tetragonal Rb4CrSe4 in No. 137 by r²SCAN+rVV10 (remark: the magnetic order is undecided) -> maximum local moment m_max 2.04 μ_B, saturation magnetization 0.07 T, FM stabilisation energy against the most favourable competing order 1 meV per magnetic atom
hexagonal TaNbS3 in No. 182 by r²SCAN -> maximum local moment m_max 1.12 μ_B, saturation magnetization 0.00 T, FM stabilisation energy against the most favourable competing order -18 meV per magnetic atom
double perovskite Sr2NiIrO6 in No. 14 by r²SCAN+U -> maximum local moment m_max 1.70 μ_B, saturation magnetization 0.00 T, FM stabilisation energy against the most favourable competing order -15 meV per magnetic atom
rhombohedral MnIn31As31S in No. 160 by r²SCAN+rVV10 -> maximum local moment m_max 4.18 μ_B, saturation magnetization 0.00 T, FM stabilisation energy against the most favourable competing order -2 meV per magnetic atom
monoclinic MgNiO2 in No. 6 by r²SCAN+U -> maximum local moment m_max 1.66 μ_B, saturation magnetization 0.00 T, FM stabilisation energy against the most favourable competing order -14 meV per magnetic atom
monoclinic Ni35IrTe24 in No. 6 by r²SCAN (remark: the magnetic order is undecided) -> maximum local moment m_max 0.06 μ_B, saturation magnetization 0.00 T, absolute DOS spin polarization at E_F 2 %, FM stabilisation energy against the most favourable competing order 0.0 meV per magnetic atom
rhombohedral Cu3AsS4 in No. 160 by r²SCAN (remark: the magnetic order is undecided) -> maximum local moment m_max 0.12 μ_B, saturation magnetization 0.06 T, absolute DOS spin polarization at E_F 3 %, FM stabilisation energy against the most favourable competing order 0.0 meV per magnetic atom
cubic MgNi3B in No. 221 by r²SCAN+rVV10 (remark: the magnetic order is undecided) -> maximum local moment m_max 0.17 μ_B, saturation magnetization 0.11 T, absolute DOS spin polarization at E_F 4 %, FM stabilisation energy against the most favourable competing order 2 meV per magnetic atom
Y2HfN3 in P63/mmc by r²SCAN (remark: the magnetic order is undecided) -> maximum local moment m_max 0.11 μ_B, saturation magnetization 0.06 T, absolute DOS spin polarization at E_F 6 %
Mg3TaN4 in I4/mmm by r²SCAN -> maximum local moment m_max 0.30 μ_B, saturation magnetization 0.13 T, absolute DOS spin polarization at E_F 79 %, FM stabilisation energy against the most favourable competing order 18 meV per magnetic atom
monoclinic NaSr6O6(O2) in No. 11 by GGA-PBEsol (remark: the magnetic order is undecided) -> maximum local moment m_max 0.34 μ_B, saturation magnetization 0.05 T, absolute DOS spin polarization at E_F 100 %, FM stabilisation energy against the most favourable competing order 0.0 meV per magnetic atom
LiMoIn26P26 in R3m by r²SCAN+rVV10 -> maximum local moment m_max 2.44 μ_B, saturation magnetization 0.00 T, FM stabilisation energy against the most favourable competing order -86 meV per magnetic atom
monoclinic Ag24RuSb7O32 in No. 5 by r²SCAN (remark: the magnetic order is undecided) -> maximum local moment m_max 1.44 μ_B, saturation magnetization 0.04 T, FM stabilisation energy against the most favourable competing order 0.0 meV per magnetic atom
tetragonal Mo2RuB2 in No. 127 by r²SCAN -> maximum local moment m_max 0.73 μ_B, saturation magnetization 0.27 T, absolute DOS spin polarization at E_F 21 %, FM stabilisation energy against the most favourable competing order 15 meV per magnetic atom
La2Mn3O9 in C2/m by r²SCAN -> maximum local moment m_max 2.35 μ_B, saturation magnetization 0.00 T, FM stabilisation energy against the most favourable competing order -74 meV per magnetic atom
hexagonal manganese mononitride (MnN) in No. 194 by r²SCAN -> maximum local moment m_max 3.66 μ_B, saturation magnetization 0.00 T, absolute DOS spin polarization at E_F 0.00 %, FM stabilisation energy against the most favourable competing order -161 meV per magnetic atom [observed: MnN (θ, tetragonally distorted rocksalt, I4/mmm): ordered moment 3.3 μB (for Mn, 298 K, neutron powder diffraction)]
tetragonal titanium(III) oxyfluoride (TiOF) in No. 123 by r²SCAN+rVV10 (remark: the magnetic order is undecided) -> maximum local moment m_max 0.20 μ_B, saturation magnetization 0.00 T, absolute DOS spin polarization at E_F 0.00 %, FM stabilisation energy against the most favourable competing order -1.2 meV per magnetic atom
tetragonal MnTi4O10 in No. 88 by r²SCAN+U -> maximum local moment m_max 2.57 μ_B, saturation magnetization 0.00 T, FM stabilisation energy against the most favourable competing order -1 meV per magnetic atom
CeYAl2O6 in R32 by r²SCAN+U (remark: the magnetic order is undecided) -> maximum local moment m_max 0.94 μ_B, saturation magnetization 0.11 T, FM stabilisation energy against the most favourable competing order 0.0 meV per magnetic atom
monoclinic Sr3Fe2MoO9 in No. 12 by r²SCAN+U -> maximum local moment m_max 3.90 μ_B, saturation magnetization 0.00 T, FM stabilisation energy against the most favourable competing order -177 meV per magnetic atom
hexagonal ScHfFe3Al in No. 186 by r²SCAN -> maximum local moment m_max 2.36 μ_B, saturation magnetization 0.00 T, absolute DOS spin polarization at E_F 0.00 %, FM stabilisation energy against the most favourable competing order -30 meV per magnetic atom
FeOCl-type TiOCl in Pmmn by HSE -> maximum local moment m_max 0.68 μ_B, saturation magnetization 0.00 T
tetragonal La6AgSb5 in No. 139 by r²SCAN (remark: the magnetic order is undecided) -> maximum local moment m_max 0.20 μ_B, saturation magnetization 0.01 T, absolute DOS spin polarization at E_F 12 %, FM stabilisation energy against the most favourable competing order 0.0 meV per magnetic atom
orthorhombic copper(II) nitrate (Cu(NO3)2) in No. 43 by r²SCAN+U+rVV10 (remark: the magnetic order is undecided) -> maximum local moment m_max 0.70 μ_B, saturation magnetization 0.00 T, FM stabilisation energy against the most favourable competing order 0.0 meV per magnetic atom
NaLaCuWO6 in P21/m by HSE -> maximum local moment m_max 0.77 μ_B, saturation magnetization 0.00 T, FM stabilisation energy against the most favourable competing order -3.8 meV per magnetic atom
cubic Ac3O4 in No. 220 by r²SCAN -> maximum local moment m_max 0.06 μ_B, saturation magnetization 0.09 T, absolute DOS spin polarization at E_F 68 %
cubic HfTaRu2 in No. 225 by r²SCAN (remark: the magnetic order is undecided) -> maximum local moment m_max 0.20 μ_B, saturation magnetization 0.06 T, absolute DOS spin polarization at E_F 41 %, FM stabilisation energy against the most favourable competing order 0.0 meV per magnetic atom
tetragonal FeCoB in No. 127 by r²SCAN -> maximum local moment m_max 2.47 μ_B, saturation magnetization 1.64 T, absolute DOS spin polarization at E_F 70 %, FM stabilisation energy against the most favourable competing order 117 meV per magnetic atom
rhombohedral Fe3GaB in No. 166 by r²SCAN -> maximum local moment m_max 2.42 μ_B, saturation magnetization 0.00 T, absolute DOS spin polarization at E_F 0.00 %, FM stabilisation energy against the most favourable competing order -101 meV per magnetic atom
tetragonal Ti2V3Ru2Cd3 in No. 123 by r²SCAN (remark: the magnetic order is undecided) -> maximum local moment m_max 0.36 μ_B, saturation magnetization 0.00 T, absolute DOS spin polarization at E_F 0.00 %, FM stabilisation energy against the most favourable competing order -1 meV per magnetic atom
triclinic SnMo2F8 in No. 2 by r²SCAN -> maximum local moment m_max 1.68 μ_B, saturation magnetization 0.00 T, FM stabilisation energy against the most favourable competing order -30 meV per magnetic atom
triclinic Ba5IrO8 in No. 2 by r²SCAN -> maximum local moment m_max 1.16 μ_B, saturation magnetization 0.00 T, FM stabilisation energy against the most favourable competing order -12.3 meV per magnetic atom